Compound & Space group & Method & Remark & Top optical phonon [cm-1] \\
\hline
trigonal PbZn$_{5}$S$_{4}$Se$_{2}$ & P3m1 & PET-OMat-S (machine-learned potential) & without LO-TO splitting & 302 \\
trigonal Sr$_{3}$Ga$_{3}$Ge$_{2}$NbO$_{14}$ & P321 & MACE-MPA-0 (machine-learned potential) & without LO-TO splitting & 757 \\